DFT results

orthorhombic Sb2Se3 [Pnma], B on Sb's site, on the 4c site with 6 Se neighbours at a mean 2.95 Å, in the growth that favours it most, with chemical potentials relative to the elements of -0.44 eV for B and -0.67 eV for Sb by r2SCAN+rVV10 with HSE06 band edges (remark: not checked against measurements) -> defect formation energy of the 0 charge state for EF at the valence band edge 0.91 eV, defect formation enthalpy with the Fermi energy at midgap 0.91 eV
rutile TiO2, Cr_{i} center, at the chemical-potential limit giving the lowest formation energy, Δμ(Cr) = -0.58 eV (elemental reference) by r2SCAN with HSE06 band edges (remark: a lower state may be missing; not checked against measurements) -> defect formation energy of the +5 charge state for EF at the valence band edge -10.19 eV, defect formation energy of the +4 charge state for EF at the valence band edge -9.33 eV, defect formation energy of the +3 charge state for EF at the valence band edge -8.05 eV, defect formation energy of the +2 charge state for EF at the valence band edge -5.23 eV, defect formation enthalpy with the Fermi energy at midgap -2.98 eV
zircon-type HfSiO4, K_{i} center, at the chemical-potential limit giving the lowest formation energy, Δμ(K) = -1.13 eV (elemental reference) by r2SCAN with HSE06 band edges (remark: a lower state may be missing; not checked against measurements) -> defect formation energy of the +1 charge state for EF at the valence band edge 2.73 eV, defect formation enthalpy with the Fermi energy at midgap 6.36 eV
ZnTe [F-43m], N_{Te} center, at the chemical-potential limit giving the lowest formation energy, Δμ(N) = -1.03 eV, Δμ(Te) = -1.07 eV (elemental references) by r2SCAN+rVV10 with HSE06 band edges + a hydrogenic model with r2SCAN's band mass (remark: not checked against measurements) -> defect formation energy of the 0 charge state for EF at the valence band edge 2.77 eV
zincite (ZnO), Bi_{Zn} center, at the chemical-potential limit giving the lowest formation energy, Δμ(Bi) = 0 eV, Δμ(Zn) = -1.15 eV (elemental references) by r2SCAN with HSE06 band edges + a hydrogenic model with r2SCAN's band mass (remark: not checked against measurements) -> defect formation energy of the 0 charge state for EF at the valence band edge 1.54 eV
c-BN, Cu_{i} center, at the chemical-potential limit giving the lowest formation energy, Δμ(Cu) = 0 eV (elemental reference) by r2SCAN with HSE06 band edges (remark: a lower state may be missing; not checked against measurements) -> defect formation energy of the +2 charge state for EF at the valence band edge 10.14 eV, defect formation energy of the +1 charge state for EF at the valence band edge 10.54 eV, defect formation energy of the 0 charge state for EF at the valence band edge 15.22 eV, defect formation enthalpy with the Fermi energy at midgap 13.43 eV
sellaite (MgF2), Cl_{F} center, at the chemical-potential limit giving the lowest formation energy, Δμ(Cl) = -3.24 eV, Δμ(F) = -5.76 eV (elemental references) by r2SCAN with HSE06 band edges (remark: not checked against measurements) -> defect formation energy of the +1 charge state for EF at the valence band edge -0.30 eV, defect formation energy of the 0 charge state for EF at the valence band edge 1.34 eV, defect formation enthalpy with the Fermi energy at midgap 1.34 eV
3C-SiC [F-43m], Li_{C} center, at the chemical-potential limit giving the lowest formation energy, Δμ(Li) = -0.42 eV, Δμ(C) = -0.59 eV (elemental references) by r2SCAN with HSE06 band edges (remark: not checked against measurements) -> defect formation energy of the +2 charge state for EF at the valence band edge 2.50 eV, defect formation energy of the +1 charge state for EF at the valence band edge 4.14 eV, defect formation energy of the -1 charge state for EF at the valence band edge 8.74 eV
α-Si3N4 [P31c], Ir on Si's site, on the 6c site with 4 N neighbours at a mean 1.74 Å, with the pure elements as reservoirs by HSE06 (remark: a hybrid suits this metal reservoir poorly; not checked against measurements) -> defect formation energy of the -3 charge state for EF at the valence band edge 19.14 eV, defect formation energy of the -4 charge state for EF at the valence band edge 24.13 eV
rutile SnO2 [P42/mnm], Re on Sn's site, in the growth that favours it most, with chemical potentials relative to the elements of 0 eV for Re and -0.68 eV for Sn by r2SCAN with HSE06 band edges (remark: not checked against measurements) -> defect formation energy of the +3 charge state for EF at the valence band edge -4.50 eV, defect formation energy of the +2 charge state for EF at the valence band edge -4.03 eV, defect formation energy of the +1 charge state for EF at the valence band edge -2.16 eV, defect formation energy of the 0 charge state for EF at the valence band edge 0.48 eV, defect formation enthalpy with the Fermi energy at midgap -1.18 eV
zinc-blende GaP [F-43m], interstitial N, in the growth that favours it most, with chemical potentials relative to the elements of -1.03 eV for N by r2SCAN with HSE06 band edges (remark: a lower state may be missing; not checked against measurements) -> defect formation energy of the +1 charge state for EF at the valence band edge 3.20 eV, defect formation energy of the 0 charge state for EF at the valence band edge 3.52 eV, defect formation energy of the -1 charge state for EF at the valence band edge 4.93 eV, defect formation enthalpy with the Fermi energy at midgap 3.52 eV
zinc-blende CdS [F-43m], Ga on Cd's site, in the growth that favours it most, with chemical potentials relative to the elements of 0 eV for Ga and -0.06 eV for Cd by r2SCAN with HSE06 band edges + a hydrogenic model with r2SCAN's band mass (remark: not checked against measurements) -> defect formation energy of the 0 charge state for EF at the valence band edge 0.50 eV